First-principles data

triclinic silver gold chloride Ag5AuCl12 (space group P-1, triclinic)
functional: r2SCAN+rVV10
volume: 24.2 Å³ per atom

monoclinic sodium iron ruthenium oxide Na2FeRuO6 (space group P2_1/c, monoclinic)
functional: r2SCAN+U
magnetization: 0.44 T
spin polarization of the density of states at the Fermi level: -100 %